compound  system  theory  remark  result
amorphous HfO$_2$ surface bearing 6.7 OH groups per nm²  bis(cyclopentadienyl)dimethylhafnium adsorbed on a full inhibitor layer of acetic acid (bound by AcOH + OH* → C2H3O2* + H2O; 6.7 per nm²), 1.19 nm² supercell, gas pressure 10 Pa  transition-state theory on rev-vdW-DF2//r2SCAN+rVV10  not checked against measurements; one patch of a glass that a learned potential made; with estimated vibrations  log10 θ$_{eq}$ of the intact molecule at 250 °C, neglecting reactions -7.9
amorphous SiO$_2$ surface bearing 4.1 OH groups per nm²  H2 adsorbed on a full inhibitor layer of pivalic acid (bound by tBuCOOH + OH* → C5H9O2* + H2O; 2.8 per nm²), 1.45 nm² supercell, gas pressure 10 Pa  transition-state theory on ωB97M-V//r2SCAN+rVV10  r2SCAN+rVV10 missed its lab check on layers' densities and losses; one patch of a glass that a learned potential made; the slab has a lower form  log10 θ$_{eq}$ of the intact molecule at 250 °C, neglecting reactions -7.1
clean tungsten (110) surface  methoxo(methyl)bis(methylcyclopentadienyl)hafnium adsorbed on a full inhibitor layer of pyridine (bound by pyridine → C5H4N* + ½ H2; 4.7 per nm²), less one molecule per cell,, 1.48 nm² supercell, gas pressure 10 Pa  transition-state theory on r2SCAN+rVV10  not checked against measurements; the reference layer relaxed to a lower form; with estimated vibrations  log10 θ$_{eq}$ of the intact molecule at 250 °C, neglecting reactions -5.9
amorphous Si$_3$N$_4$ with surface densities of 4.3 NH$_2$ and 4.3 NH per nm²  MoCl5 adsorbed on a full inhibitor layer of dichlorodimethylsilane (bound by SiMe2Cl2 + H* → SiC2H6Cl* + HCl; 2.6 per nm²), 1.16 nm² supercell, gas pressure 10 Pa  transition-state theory on optB88-vdW//r2SCAN+rVV10  not checked against measurements; its electronic state is in doubt; one patch of a glass that a learned potential made; the slab has a lower form; with estimated vibrations  log10 θ$_{eq}$ of the intact molecule at 400 °C, neglecting reactions -7.7
amorphous Al2O3 with 7.2 OH per nm²  pyridine adsorbed, 1.11 nm² cell, gas at 10 Pa  transition-state theory on HSE06-D3(BJ)//r2SCAN+rVV10  not checked against measurements; includes a surface proton's move; one patch of a glass that a learned potential made; the slab has a lower form  log10 θ$_{eq}$ of the intact molecule at 250 °C, neglecting reactions -0.3
bare Ru(0001)  H2O adsorbed on a full inhibitor layer of butanal (bound by butanal → C4H7O* + ½ H2; 3.8 per nm²), 1.57 nm² cell, gas at 10 Pa  transition-state theory on r2SCAN+rVV10  this method missed its lab check on layers' densities and losses; includes a rearrangement of the surface  log10 θ$_{eq}$ of the intact molecule at 250 °C, neglecting reactions -7.5
clean (100)-oriented TiN surface  Mo(C6H6)2 adsorbed on a full inhibitor layer of butanethiol (bound by BuSH → C4H9S* + ½ H2; 5.6 per nm²), less one molecule per cell,, 1.78 nm² supercell, gas pressure 10 Pa  transition-state theory on r2SCAN+rVV10  not checked against measurements; a structure isn't fully relaxed; the reference layer relaxed to a lower form; with estimated vibrations  log10 θ$_{eq}$ of the intact molecule at 250 °C, neglecting reactions -7.6
clean molybdenum (110) surface  bis(diethylamino)silane adsorbed on a full inhibitor layer of butanethiol (bound by BuSH → C4H9S* + ½ H2; 5.9 per nm²), 1.54 nm² supercell, gas pressure 10 Pa  transition-state theory on r2SCAN+rVV10  not checked against measurements; with estimated vibrations  log10 θ$_{eq}$ of the intact molecule at 250 °C, neglecting reactions -10.8